Computed values

[PW6B95-D3(BJ)//ωB97X-D3(BJ)] the reactant complex of the gas-phase ligand exchange TiH3I + BH3 → TiH4 + BH2I, singlet (remark: not checked against measurements): ΔH_298 with respect to the isolated reactants = -256.2 kJ mol⁻¹
[r²SCAN-D4//ωB97X-D3(BJ)] reactant complex of the gas-phase ligand exchange Hf(N(CH3)2)3Cp + SiH2Cl2 → Hf(N(CH3)2)2CpCl + SiH2ClN(CH3)2, spin multiplicity 1 (remark: not checked against measurements): ΔH_298 with respect to the isolated reactants = -26.8 kJ mol⁻¹